DFT results

GaAl₂P₃ (Cmc2₁, orthorhombic), Cmc21 site ordering, fraction of unlike pairs = 56% by PBE => relative energy E_rel (reference: Cm ordering) 0.577 meV per atom
HfTa₂Nb₂C₅ (P1̄, triclinic), C2/m configuration by AM05 (remark: doubtful: it includes the strain energy of another functional's geometry) => relative energy E_rel (reference: Cm ordering) 0.089 meV per atom
GeSiN₂O (P1, triclinic), P1 site ordering, fraction of unlike pairs = 64% by MACE-MPA-0 (machine-learned potential) => relative energy E_rel (reference: Cm ordering) 1.438 meV per atom
YScN₂ (R3̄m, rhombohedral) by PBE => relative energy E_rel (reference: Cm ordering) -6.347 meV per atom
InGaAlSb₃ (P1, triclinic), P1 site ordering, fraction of unlike pairs = 62% by RPBE (remark: doubtful: it includes the strain energy of another functional's geometry) => relative energy E_rel (reference: Cm ordering) 0.533 meV per atom
Ge₂BiSbTe₅ (P1, triclinic), P1 site ordering, fraction of unlike pairs = 56% by HSE06 (remark: doubtful: it includes the strain energy of another functional's geometry) => relative energy E_rel (reference: Cm ordering) -2.418 meV per atom
Sn5Ge3O8 (P4mm), P4mm order with 17% unlike pairs by rVV10 => relative energy E_rel (reference: Cm ordering) 2.153 meV per atom
ordered ZnS₀.₅Se₀.₂₅Te₀.₂₅ (P1, triclinic), P1 site ordering, fraction of unlike pairs = 54% by PBE => relative energy E_rel (reference: Cm ordering) 0.222 meV per atom